Simulation summary

* Re diffusion along the Σ7 (21-30)[0001] symmetric tilt grain boundary in hcp Ru: r2SCAN meta-GGA (remark: this method missed its lab check) energy of the substitutional Re above the most stable state of Re there 0.00 eV, energy of the pair of substitutional Re and a vacancy on Ru sites above the most stable state of Re there 1.22 eV, energy of the Re interstitial or interstitialcy above the most stable state of Re there 1.33 eV